| Compound | Space group | Method | Remark | E$_{form}$ [eV atom⁻¹] |
|---|---|---|---|---|
| C$_{7}$H$_{4}$Br$_{2}$Se | P2$_{1}$/m, monoclinic | DFT (LDA) | doubtful: it includes the strain energy of another functional's geometry | 0.2 |
| Ti3Co4Rh | R-3m | rMS-RPBEl | - | -0.4 |
| Na$_{2}$BrI | Imma, orthorhombic | MACE-MPA-0 (machine-learned potential) | - | -1.5 |
| Cs2CoF5 | P4/mmm | DFT (LDA) | doubtful: it includes the strain energy of another functional's geometry | -2.6 |
| PdNi$_{6}$Cu$_{3}$Sn$_{2}$ | P$\bar{3}$m1, trigonal | SOGGA | doubtful: it includes the strain energy of another functional's geometry | -0.1 |
| Zr$_{3}$Nb$_{3}$N$_{4}$O$_{6}$ | Amm2, orthorhombic | SevenNet-0 (machine-learned potential) | - | -2.1 |
| Nb$_{3}$Co$_{4}$Ge$_{4}$ | Immm, orthorhombic | SevenNet-l3i5 (machine-learned potential) | - | -0.4 |
| BeTl$_{2}$GeTe$_{4}$ | Fmm2, orthorhombic | PET-OMat-S (machine-learned potential) | - | -0.2 |
| CuTa$_{2}$W$_{5}$ | Pm, monoclinic | hybrid DFT (HSE06) | - | 0.1 |
| Ti$_{5}$Mo$_{6}$Cu | Immm, orthorhombic | hybrid DFT (HSE06) | - | 0.2 |
| MgGe$_{2}$O$_{5}$ | Cmcm, orthorhombic | DFT (LDA) | doubtful: it includes the strain energy of another functional's geometry | -2.2 |
| Zn$_{9}$Te$_{2}$SeC$_{9}$ | P$\bar{6}$2m, hexagonal | DFT (r2SCAN) | - | 0.7 |
| ScGe2BiS5 | R3m | optPBE-vdW | - | -0.8 |
| VAgCd2 | P4/mmm | TM | - | 0.2 |
| Ti$_{2}$Cr$_{2}$C$_{3}$ | C2/m, monoclinic | SevenNet-l3i5 (machine-learned potential) | - | -0.6 |
| Ta$_{2}$NbIr$_{3}$Al$_{3}$ | Amm2, orthorhombic | DFT (LDA) | doubtful: it includes the strain energy of another functional's geometry | -0.7 |
| IrCo$_{2}$CuAl$_{4}$ | R$\bar{3}$m, rhombohedral | DFT (LDA) | - | -0.6 |
| LiYPo$_{2}$ | R$\bar{3}$m, rhombohedral | TM | - | -1.1 |
| NaSrGeNbO$_{6}$ | F$\bar{4}$3m, cubic | MACE-MPA-0 (machine-learned potential) | - | -2.5 |
| potassium trichloride | R$\bar{3}$m, rhombohedral | vdW-DF-cx | - | -1.3 |
| ScTiRu6B | P4/nmm | TM | doubtful: it includes the strain energy of another functional's geometry | -0.3 |
| TaNbRe$_{4}$Mo$_{2}$ | P$\bar{4}$m2, tetragonal | PET-OMat-S (machine-learned potential) | - | -0.1 |
| TiPtTe4 | P2/m | vdW-DF-C09 | doubtful: it includes the strain energy of another functional's geometry | -0.4 |
| Ti$_{9}$Zn$_{3}$CN$_{2}$ | P$\bar{3}$m1, trigonal | hybrid DFT (HSE06) | - | -0.8 |